Simulation summary

Compound & Symmetry & Case & Method & Remark & Result \\
\hline
Cr3 Rh4 & #139 & (001) plane strained biaxially by -1.5% & PET-OMat-S (machine-learned potential) & - & average volume per atom 12.9 Å³/atom \\
Ag1 Co7 & #225 & - & DFT (PBEsol) & - & formation energy per atom 0.24 eV/atom \\
Ho1 K1 Se2 & #166 & - & HISS & - & largest on-site spin moment 4.005 μ_B \\
La3Mg4Y & P4/mmm & - & PBEsol+U+SOC & - & N(E) within ~0.2 eV of E$_F$ 1.018 states/eV per atom \\
Ge1 N4 Si1 Zn2 & #121 & - & r2SCAN meta-GGA & - & m$_e$* 0.26 m₀ \\
C3 I3 N3 & #167 & P = 4.5 GPa & r2SCAN+rVV10 & - & m$_e$* 0.80 m₀ \\
As7 Ga2 In2 Sc3 & #107 & - & r2SCAN meta-GGA & - & average volume per atom 21.1 Å³/atom \\
Fe4 Ga1 Ti3 & #123 & - & WC & - & average volume per atom 12.3 Å³/atom \\
Cd1 Pb4 Se1 Te4 & #44 & - & r2SCAN meta-GGA & - & formation energy per atom -0.52 eV/atom \\
B1 N2 Sc1 & #39 & - & DFT-LDA & - & N(E) within ~0.2 eV of E$_F$ 0.049 states/eV per atom \\
Cu1 Mn1 Sn1 & #62 & - & vdW-DF & - & net magnetization 1.14 μ_B/atom \\
Bi1 Ge1 Rb1 & #186 & - & r2SCAN meta-GGA & - & average volume per atom 36.3 Å³/atom \\
Sn3Ti2SSe9 & P3m1 & - & TM & doubtful: the gap is so narrow that the bands may be crossed or inverted & computed energy band gap 0.10 eV \\
Cl5 In1 Mg1 & #71 & - & MS0 & - & average volume per atom 27.2 Å³/atom \\
Ag2HfSeO6 & Fm-3m & - & mBJ & - & computed lowest direct bandgap 2.129 eV \\
Au1 Cl1 S2 & #20 & [100] axis strained uniaxially by +1% & HSE06+D3 & - & computed lowest direct bandgap 1.895 eV; median of the energy distribution of optical transitions 3.223 eV; ΔE vs. the undeformed cell 0.779 meV per atom; uniaxial stress (tension positive) 1.037 GPa \\